| compound | symmetry | functional | density of electronic states g(E) within roughly 0.2 eV on either side of the Fermi level [states/eV per atom] | spin polarization around the Fermi energy [%] |
|---|---|---|---|---|
| tetragonal RuSrO$_{2}$S | P4/mmm | PBE | 0.683 | 16.55 |